- monoclinic HfO$_2$ in P2$_1$/c, lutetium on the hafnium site paired with fluorine on the oxygen site, charge +1, spin 1/2, on the O site with 3 Hf at a mean 2.08 Å, about C1 symmetry, nucleus: F with 2 Hf at 2.11 to 2.27 Å and 1 Lu at 2.22 Å, part of the defect, 2.8 Å from the atom with the most spin: PBEsol on HSE06 geometries (remark: in a test radical the isotropic part was over 25% off the all-electron value) Fermi contact hyperfine constant for ¹⁹F -0.41 MHz, ¹⁹F dipolar hyperfine coupling T (A∥ = A$_{iso}$ + 2T) 4.16 MHz